Simulation summary

Crystal, Symmetry, Case, Functional, Remark, Result
CsMgH3, R-3m, "Na substituting for Mg (site 1 of 2), 8.33% Na", HSE, doubtful, total spin magnetic moment of the cell 1 μ_B
kesterite CZTS, -, "Bi substitutional on Sn, on 1 of 5 sublattice sites", r²SCAN+D3(BJ), -, total spin magnetic moment of the cell 0.925 μ_B; largest local magnetic moment (spin contribution) 0.074 μ_B
Al6As5Sb, No. 25, "neutral antisite Al on the Sb sublattice, 72-site supercell", r²SCAN, "doubtful: the moment doesn't fit the electron count, so bands are partly filled on this k-mesh", total spin magnetic moment of the cell 1 μ_B; largest local magnetic moment (spin contribution) 0.180 μ_B
NbCu2NdBa2O8, No. 123, "Sr substitutional on Ba, on 1 of 4 sublattice sites", HSE, -, total spin magnetic moment of the cell 6 μ_B; largest local magnetic moment (spin contribution) 2.921 μ_B
orthorhombic barium disilicide, -, "Ti substitutional on Si (site 2 of 3), on 1 of 16 sublattice sites", AM05, -, total spin magnetic moment of the cell 2.001 μ_B; largest local magnetic moment (spin contribution) 1.018 μ_B
Ni3Ba2NaO6, No. 69, "neutral Ba vacancy (8-fold site), 24-site supercell", AM05+U, -, total spin magnetic moment of the cell 4 μ_B; largest local magnetic moment (spin contribution) 0.568 μ_B
Hf3TiS7Se, Cm, "neutral S vacancy (site 3 of 7), 36-atom cell", r²SCAN+D3(BJ), -, total spin magnetic moment of the cell 2 μ_B; largest local magnetic moment (spin contribution) 0.596 μ_B
Rb2PoBr6, No. 225, "In substitutional on Po, on 1 of 4 sublattice sites", r²SCAN, doubtful, total spin magnetic moment of the cell 0.978 μ_B
MgCa2S3, No. 164, "P substitutional on S (next to 6 Ca), on 1 of 12 sublattice sites", r²SCAN, -, total spin magnetic moment of the cell 1 μ_B
škáchaite (CoCaC2O6), -, "neutral antisite Ca on the Co sublattice, 40-site supercell", GGA-PBEsol, -, total spin magnetic moment of the cell 9 μ_B; largest local magnetic moment (spin contribution) 2.549 μ_B
cubic perovskite strontium metasilicate, -, "Nb substitutional on Si, x_Nb = 25%", HSE, -, total spin magnetic moment of the cell 1 μ_B; largest local magnetic moment (spin contribution) 0.770 μ_B
β-magnesium molybdate, -, "Ga substitutional on Mg (site 2 of 2), x_Ga = 12.5%", GGA-PBEsol, "doubtful: the moment doesn't fit the electron count, so bands are partly filled on this k-mesh", total spin magnetic moment of the cell 0.690 μ_B; largest local magnetic moment (spin contribution) 0.087 μ_B
CrPO4F, No. 15, "N substitutional on O (site 1 of 2), on 1 of 16 sublattice sites", r²SCAN, -, total spin magnetic moment of the cell 7 μ_B; largest local magnetic moment (spin contribution) 1.893 μ_B
BaSr2RhO5, Immm, "In substituting for Rh, 1 in 4", HISS, -, total spin magnetic moment of the cell 4 μ_B; largest local magnetic moment (spin contribution) 1.194 μ_B
WTi3O8, Pmm2, "neutral O vacancy (site 4 of 6), 24-atom cell", GGA-PBEsol, -, total spin magnetic moment of the cell 0.000 μ_B; largest local magnetic moment (spin contribution) 0.000 μ_B
In7PAs4Sb2, R3m, "neutral As-on-In antisite (site 3 of 7), 42-atom cell", BEEF-vdW, -, total spin magnetic moment of the cell 0.013 μ_B; largest local magnetic moment (spin contribution) 0.002 μ_B